DFT results

[DFT-HSE06] Ba3ZnTiWO9 [P3m1]: electronic permittivity = 4.42, lowest optical vibration at Γ = 91 cm⁻¹, highest vibration at Γ, with the longitudinal shift = 826 cm⁻¹
[DFT-r2SCAN] Pt17Zn4Sb2Cl [No. 99], spin-restricted: calculated band gap = 0.00 eV
[DFT-r2SCAN] La2Re2Si2C [C2/m]: density = 8.78 g/cm³, energy above competing phases = -47 meV/atom, cohesive energy = 6.27 eV/atom, states at Fermi level = 0.54 per eV per atom
[DFT-r2SCAN] ZrNbSn [No. 139]: shear modulus = 47 GPa, Young's modulus = 125 GPa
[DFT-r2SCAN] La6Ir3Ag [No. 11]: net magnetic moment = 0.00 μB/atom
[DFT-HSE06] Ca5ZnO6 [No. 12]: volume = 13.1 Å³/atom
[DFT-r2SCAN] MgHg3S4 [No. 215]: shear modulus = 16 GPa, Young's modulus = 43 GPa
[DFT-PBEsol] LiY27B53 [No. 187]: volume = 11.9 Å³/atom
[r2SCAN+rVV10] Ag2InGaTe2Se2 [C2]: calculated least direct gap = 0.63 eV
[DFT-r2SCAN] Ni4B3 [No. 15], H(i) center: binding energy of one added H atom = -0.55 eV, volume that one added H atom takes up = 1.9 Å³, change of the cell's net moment with one H atom added = 0.00 μB
[DFT-r2SCAN] Au2InGa [No. 11], (11-2) surface plane: surface energy = 0.50 J/m2
[DFT-r2SCAN] Th4Pd15Zn [No. 123]: formation energy = -0.85 eV/atom
[DFT-r2SCAN] Rb2SrBr4 [No. 55]: bulk modulus = 15 GPa
[DFT-r2SCAN] Sr3CoON2 [No. 123]: shear modulus = 47 GPa, Young's modulus = 118 GPa
[DFT-r2SCAN] MnCo5Ga2 [P4/mmm]: shear modulus = 90 GPa, Young's modulus = 233 GPa
[the study of a defect (r2SCAN+rVV10, against HSE06's band edges)] Cu2CdGeTe3Se [No. 8], Cu(i) center: defect's formation energy in mid-gap, under the growth that favours it = 1.06 eV, interstitial's formation energy in mid-gap, from its element = 0.93 eV
[DFT-r2SCAN] Zn4BeS5 [I-4]: volume = 18.5 Å³/atom
[DFT-PBEsol] TbZrSb [No. 139]: density = 8.42 g/cm³, energy above competing phases = -51 meV/atom, states at Fermi level = 0.88 per eV per atom
[DFT-r2SCAN] cristobalite-type BAsO4 [I-4]: density = 3.63 g/cm³, cohesive energy = 5.23 eV/atom; vs lab value: density = 3.64 g/cm³
[DFT-r2SCAN] Ba5As3 [No. 193]: density = 5.01 g/cm³, energy above competing phases = -1 meV/atom, cohesive energy = 3.61 eV/atom
[DFT-r2SCAN] MgVO3 [No. 63], (111) surface plane: adsorption energy of whole H2O in the try's functional = -0.81 eV
[DFT-r2SCAN] Mg2Pd2Ga [No. 71], (112) surface plane: surface energy = 1.06 J/m2
[DFT-HSE06] BeZnSn2As4 [No. 82]: calculated band gap = 1.15 eV
[r2SCAN+rVV10] Bi3AlS6 [No. 11]: bulk modulus = 26 GPa
[r2SCAN+rVV10] Zr3BiTe [No. 11]: elongation of the equilibrium shape = 1.16, flatness of the equilibrium shape = 1.267, share of the equilibrium shape on its main form of face = 28 %, mean surface energy of the equilibrium shape = 1.16 J/m², formation energy of a 5 nm particle = -0.443 eV per atom, sphericity of the equilibrium shape = 0.91
[DFT-r2SCAN] Lu7Bi8RhO32 [No. 5], (10-1) surface plane: surface energy = 1.11 J/m2
[G₀W₀@r2SCAN, with the vacuum from r2SCAN] mazorite (tribasic barium phosphate), (0001) surface plane, atoms: as cut: ionisation energy by G0W0 = 5.54 eV, electron affinity by G0W0 = -2.75 eV
[DFT-HSE06] Sr4ZrN4 [No. 2]: calculated band gap = 1.77 eV
[r2SCAN+rVV10] Ti2V2C3 [No. 166]: density = 5.33 g/cm³, energy above competing phases = 12 meV/atom, cohesive energy = 6.94 eV/atom, states at Fermi level = 0.27 per eV per atom
[r2SCAN+U] La9Ni5O19 [No. 42], C(i) center: volume that one added C atom takes up = 28.5 Å³, change of the cell's net moment with one C atom added = 2 μB
[r2SCAN+rVV10] La3CdO [No. 74]: net magnetic moment = 0.00 μB/atom
[DFT-r2SCAN] Sr6CdZr(BO3)6 [No. 148]: bulk modulus = 77 GPa